Computed values

[r²SCAN+U] KNiAl2(PO4)3·2H2O (C2/c, no. 15), at 300 K: frequency below which phonons contribute 50% of κ_L = 71 cm⁻¹, frequency below which phonons contribute 90% of κ_L = 392 cm⁻¹
[r²SCAN] MgS2O7 (P-1, no. 2), at 300 K: frequency below which phonons contribute 90% of κ_L = 178 cm⁻¹
[r²SCAN] KHSeO3 (P-1, no. 2), at 300 K: frequency below which phonons contribute 90% of κ_L = 159 cm⁻¹
[r²SCAN] HfTa(PO4)3 (R3c, no. 161), at 300 K: frequency below which phonons contribute 50% of κ_L = 68 cm⁻¹
[r²SCAN] BaB12H12 (P31c, no. 159), at 300 K: frequency below which phonons contribute 50% of κ_L = 43 cm⁻¹, frequency below which phonons contribute 90% of κ_L = 75 cm⁻¹
[r²SCAN] K2PdC2 (P-3m1, no. 164), at 300 K: frequency below which phonons contribute 90% of κ_L = 403 cm⁻¹
[r²SCAN] ZrNb(PO4)3 (R3c, no. 161), at 300 K: frequency below which phonons contribute 50% of κ_L = 88 cm⁻¹, frequency below which phonons contribute 90% of κ_L = 267 cm⁻¹
[r²SCAN+U] quadruple perovskite CaCu3Mn4O12 (Im-3), at 600 K: frequency below which phonons contribute 50% of κ_L = 84 cm⁻¹, frequency below which phonons contribute 90% of κ_L = 261 cm⁻¹
[r²SCAN] tetragonal YC2 (I4/mmm), at 300 K: frequency below which phonons contribute 50% of κ_L = 105 cm⁻¹, frequency below which phonons contribute 90% of κ_L = 156 cm⁻¹
[r²SCAN] AgScP2O7 (P2_1/c, no. 14), at 300 K: frequency below which phonons contribute 50% of κ_L = 156 cm⁻¹, frequency below which phonons contribute 90% of κ_L = 477 cm⁻¹
[r²SCAN] SrSO4 (P6_422, no. 181), at 600 K: frequency below which phonons contribute 90% of κ_L = 145 cm⁻¹
[r²SCAN] Ta3Sb(PO4)6 (R3, no. 146), at 300 K: frequency below which phonons contribute 90% of κ_L = 176 cm⁻¹